BaNbVO6 in P3; DFT (r2SCAN); static permittivity: 20.4
Ga2TiO5 in Cmcm; DFT (r2SCAN); static permittivity: 28.0
Bi3MnO7 in Pm; r²SCAN+U and HSE06; static permittivity: 29.1
nadorite (PbSbO2Cl); DFT (r2SCAN); static permittivity: 27.1
Mn2PtS6 in C2/m; r²SCAN+rVV10 and HSE06; static permittivity: 16.5
Ba2TiGe2O8 in P4bm; DFT (r2SCAN); static permittivity: 21.4
CuCoGeS4 in Imma; DFT (r2SCAN); static permittivity: 16.1
Ba3Sn2O7 in I4/mmm; DFT (r2SCAN); static permittivity: 17.2